Computed values

| Crystal | Space group | Method | Net magnetic moment [μB/atom] |
|---|---|---|---|
| TiV15O24 | P1 | r2SCAN+U | 0.12 |
| calcium ferrate(IV) | P2₁/c | DFT-r2SCAN | 0.00 |